DFT results

Formula, Symmetry, System, Theory, Remark, Result, experiment
romarchite (SnO), -, "H dopant on an O site, 12.5% H-doped, under -0.75% (001) epitaxial strain", PBE+D3(BJ), -, lattice constant a 3.808 Å; lattice constant c 4.723 Å; mean distance from the doped site to its 4 nearest neighbours 2.278 Å; change in volume per atom -1.259 %, -
NbS2, P6_3/mmc, -, PET-OMat-S (machine-learned potential), doubtful: it includes the strain energy of another functional's geometry, formation energy -0.99 eV per atom, NbS2 (phase not stated): formation enthalpy = -1.23 eV/atom (298.15 K)